Calculated properties

We ran r2SCAN on triclinic CaAs3 (space group P-1) and found that its mass density is 4.70 g/cm^3, its E_compound − E_competing phases is -27 meV atom⁻¹, its cohesive energy is 3.34 eV per atom and its N(EF) is 0.02 per eV per atom. In the lab, it shows a density of 4.78 g/cm³ (CaP3 type, X-ray density, X-ray diffraction).

We ran r²SCAN+rVV10 on TlSe-type TlInSe2 and found that its mass density is 7.11 g/cm^3, its E_compound − E_competing phases is -41 meV atom⁻¹ and its cohesive energy is 3.27 eV per atom. When it is measured, the density is 7.18 g/cm³ (tetragonal, single crystal, 293 K).

We ran r²SCAN+rVV10 on Bi-II and found that its mass density is 10.45 g/cm^3, its E_compound − E_competing phases is 67 meV atom⁻¹, its cohesive energy is 2.46 eV per atom and its N(EF) is 0.512 per eV per atom. As measured, Bi (R-3m) has a cohesive energy of 50 kcal/mol (298 K). As measured, Bi (phase not stated) has a density of 9.8 g/cm³ (solid phase).

We ran r2SCAN on Ca2Cu7Al3 (space group P2/m) and found that its mass density is 5.34 g/cm^3, its E_compound − E_competing phases is 5 meV atom⁻¹, its cohesive energy is 3.77 eV per atom and its N(EF) is 0.45 per eV per atom.

We ran r²SCAN+rVV10 on monoclinic KMnO4 (space group P2_1/c) and found that its mass density is 2.76 g/cm^3, its E_compound − E_competing phases is 59 meV atom⁻¹ and its cohesive energy is 4.20 eV per atom. Experiment gives KMnO4 (Pnma) a density of 2.7 g/cm³ (given as specific gravity) and a cohesive energy of 2203.8 kJ/mol (298 K).

We ran r²SCAN+U+rVV10 on triclinic Mn3(SeO3)4 (space group P-1) and found that its mass density is 4.22 g/cm^3 and its E_compound − E_competing phases is 42 meV atom⁻¹.

We ran r2SCAN on orthorhombic Ba4P2O (space group Pbca) (non-spin-polarized) and found that its mass density is 4.65 g/cm^3 and its cohesive energy is 4.23 eV per atom.

When L11 PtCu is calculated with r2SCAN, the mass density is 15.77 g/cm^3, the E_compound − E_competing phases is -24 meV atom⁻¹, the cohesive energy is 4.97 eV per atom and the N(EF) is 0.38 per eV per atom. In experiments on PtCu (rhombohedral mineral, R-3m), the density is 15.63 g/cm³ (calculated from X-ray cell).